DFT results

compound  case  method  remark  A_iso(⁶³Cu) [MHz]  ⁶³Cu anisotropic hyperfine constant b (A∥ = a + 2b) [MHz]
corundum (Al2O3)  Mg–Cu complex (Mg_Al–Cu_i), charge -1, spin 1/2, about C3 symmetry, nucleus: Cu with 2 Al at 2.12 to 2.35 Å and 6 O at 2.14 to 2.18 Å, part of the defect, 2.12 Å from the atom with the most spin  PBEsol on HSE06 geometries  transition-metal guests' couplings missed their lab check; this charge is never the stable one  2111  52.2